DFT results

CsLiUCl5 (C2/c) by HSE06 hybrid DFT -> magnitude of the largest U magnetic moment within atomic spheres 2.72 μ_B